{"formula": "potassium erbium telluride (KErTe2)", "sg": "R-3m, No. 166", "case": "(11-20)-oriented surface, 4.4 Å film", "xc": "hybrid DFT (HSE06)", "largest local magnetic moment (spin contribution) [Bohr magnetons]": 2.980}
{"formula": "corundum-type In2O3", "sg": "R-3c", "case": "Li substituting for In, 1 in 12", "xc": "DFT (r2SCAN)", "length of lattice vector a [Å]": 5.487, "c [Å]": 14.60, "average bond length at the dopant site (6 nearest neighbors) [Å]": 2.221, "relative variation of the volume per atom [%]": -0.540}
{"formula": "Pd4Ag intermetallic", "sg": "R-3m, No. 166", "case": "neutral palladium-site vacancy (V_Pd) (next to 12 Pd), 35-atom cell, Pd-rich", "xc": "PET-MAD-S 1.6 (machine-learned potential)", "ΔE_f [eV]": 1.52}
{"formula": "YPd2Ga intermetallic", "sg": "Pnma, No. 62", "case": "(0 0 1)-oriented surface, 8.3 Å film", "xc": "hybrid DFT (HSE06)", "calculated band-gap energy [eV]": 0.00}
{"formula": "CdSnZnO3", "sg": "P21/m", "case": "(010) surface, 4.4 Å film", "xc": "DFT (LDA)", "electron affinity (EA) [eV]": 4.24}
{"formula": "Ba2In", "sg": "Pnma", "case": "(010) surface, 11.7 Å film", "xc": "r2SCAN-L", "work function Φ [eV]": 2.53}
{"formula": "In2BAs3", "sg": "P3m1, No. 156", "case": "iron on the indium site (Fe_In) (site 4 of 4), 1 in 16", "xc": "DFT-PBEsol", "calculated HOMO-LUMO gap [eV]": 0.000}
{"formula": "Mg2Hg4Se5S", "sg": "P1, No. 1", "xc": "DFT (r2SCAN)", "calculated density [g/cm^3]": 6.365, "average nearest-neighbor distance [Å]": 2.571, "length of lattice vector a [Å]": 7.393, "cell length b [Å]": 7.430, "c [Å]": 7.433, "S–neighbour distance averaged over the 4 closest atoms [Å]": 2.547}
{"formula": "lanthanum vanadium oxide (LaVO3)", "case": "film with its surfaces parallel to the (100) planes, about 8 Å thick, with S for the outermost O", "xc": "DFT-PBEsol", "average nearest-neighbor distance [Å]": 2.094, "geometric thickness (center to center of the outermost atoms) [Å]": 8.761, "separation between a replacement atom and the closest atom in the rest of the thin film [Å]": 2.301}
{"formula": "hafnium silicide (Hf3Si2)", "sg": "P4/mbm, No. 127", "case": "ruthenium on the hafnium site (Ru_Hf) (4-fold site), 1 in 24", "xc": "PET-OMAD-S (machine-learned potential)", "ΔE_sub [eV]": 0.50}
{"formula": "barium tin telluride (BaSn2Te3)", "sg": "P-1, No. 2", "case": "(0 1 0)-oriented surface, 20.9 Å film", "xc": "DFT-PBEsol", "IP [eV]": 5.20}
{"formula": "TiVMoCo intermetallic", "sg": "F-43m, No. 216", "case": "neutral titanium-site vacancy (v_Ti), 32-atom cell", "xc": "DFT (r2SCAN)", "average nearest-neighbor outward relaxation at the defect site [Å]": -0.034, "largest atomic shift in the host crystal [Å]": 0.113}
{"formula": "delta-WN", "sg": "P-6m2", "case": "La substituting for W, 1 in 18", "xc": "r2SCAN+SOC", "D(E) averaged from about 0.4 eV below to about 0.4 eV above E_F [states/eV per atom]": 0.248}
{"formula": "calcium vanadium oxide (CaV2O6)", "sg": "C2/c, No. 15", "case": "(0 1 0)-oriented surface, 9.8 Å film", "xc": "WC", "electron affinity (EA) [eV]": 4.44}
{"formula": "barium yttrium molybdenum oxide (Ba2YMoO6)", "sg": "Fm-3m, No. 225", "xc": "SevenNet-l3i5 (machine-learned potential)", "mean atomic volume [Å3/atom]": 15.4}
{"formula": "stannite Cu2CoGeS4", "case": "gallium on the germanium site (Ga_Ge), 1 in 4", "xc": "BEEF-vdW", "remark": "not the ground state; doubtful: the moment doesn't fit the electron count, so bands are partly filled on this k-mesh", "cell spin magnetic moment [Bohr magnetons]": 11.9, "largest local magnetic moment (spin contribution) [Bohr magnetons]": 2.156}
{"formula": "PdF3", "sg": "P321", "case": "(10-10) surface, 10.9 Å film", "xc": "DFT (r2SCAN)", "D(E) averaged from about 0.2 eV below to about 0.2 eV above E_F [states/eV per atom]": 0.547}
{"formula": "magnesium lanthanum iridium germanide (MgLa2Ir3Ge4)", "sg": "C222, No. 21", "case": "antimony on the germanium site (Sb_Ge) (site 1 of 3), 1 in 12", "xc": "hybrid DFT (HSE06)", "D(E) averaged from about 0.4 eV below to about 0.4 eV above E_F [states/eV per atom]": 0.423}
{"formula": "Sc3Ru2In3 intermetallic", "sg": "P31m, No. 157", "case": "neutral antisite indium on the scandium sublattice (In_Sc), 24-atom cell, from the pure elements", "xc": "DFT-PBEsol", "ΔE_f [eV]": 1.27}
{"formula": "Sc3RhCo2 intermetallic", "sg": "P4/mmm, No. 123", "case": "(1 1 0)-oriented surface, 8.8 Å film", "xc": "DFT (r2SCAN)", "magnetization M [μB per atom]": 0.19}
{"formula": "ScZr2Au6", "sg": "C2/m", "case": "(100) surface, 4.3 Å film", "xc": "HSE12s", "remark": "doubtful: it includes the strain energy of another functional's geometry", "E_surf [J/m2]": 1.72}
{"formula": "Hf3NbMo2N6", "sg": "R3", "case": "Zr substituting for Hf (site 3 of 3), 1 in 12", "xc": "r2SCAN+D3(BJ)", "ΔE_sub [eV]": 0.01}
{"formula": "SrCa2Te3", "sg": "Immm", "xc": "DFT (LDA)", "E_f [eV per atom]": -1.73}
{"formula": "barium strontium platinum oxide (BaSrPtO3)", "sg": "C2/m, No. 12", "xc": "DFT-PBEsol", "remark": "doubtful", "m_e* [m_e]": 0.42}
{"formula": "calcium indium sulfide (Ca2In2S5)", "sg": "P-3m1, No. 164", "xc": "rVV10", "remark": "without LO-TO splitting", "maximum zone-center phonon frequency (no LO-TO splitting) [cm^-1]": 392}
{"formula": "LaFBrI", "sg": "R3m, No. 160", "case": "sulfur on the iodine site (S_I), 1 in 7", "xc": "r2SCAN+D3(BJ)", "length of lattice vector a [Å]": 4.253, "c [Å]": 22.28, "average bond length at the dopant site (6 nearest neighbors) [Å]": 2.981, "relative variation of the volume per atom [%]": -0.468}
{"formula": "potassium palladium selenide (K2Pd3Se4)", "sg": "Fmmm, No. 69", "case": "(1 1 0)-oriented surface, 5.5 Å film", "xc": "HISS", "calculated direct gap E_g,dir [eV]": 0.472}
{"formula": "titanium ruthenium nickel germanide (Ti2RuNiGe2)", "sg": "Pmn21, No. 31", "xc": "PET-OMat-S (machine-learned potential)", "bulk modulus K [GPa]": 161}
{"formula": "hafnium silicide (Hf2Si)", "sg": "P-62m, No. 189", "case": "(10-10)-oriented surface, 18.8 Å film", "xc": "hybrid DFT (HSE06)", "calculated band-gap energy [eV]": 0.00}
{"formula": "LiBa3Nb2O9", "sg": "P-3m1", "case": "neutral Ba vacancy (site 1 of 2), 45-atom cell", "xc": "BEEF-vdW", "D(E) averaged from about 0.4 eV below to about 0.4 eV above E_F [states/eV per atom]": 0.764}
{"formula": "ordered W0.75Mo0.25S1.25Te0.75", "sg": "P3m1, No. 156", "case": "neutral sulfur-site vacancy (V_S) (site 1 of 5), 36-atom cell", "xc": "r2SCAN+rVV10", "calculated HOMO-LUMO gap [eV]": 0.000}
{"formula": "barium vanadium oxide (Ba2VO4)", "sg": "I4/mmm, No. 139", "case": "(0 0 1)-oriented surface, 13.3 Å film", "xc": "DFT (r2SCAN)", "magnetization M [μB per atom]": 0.14}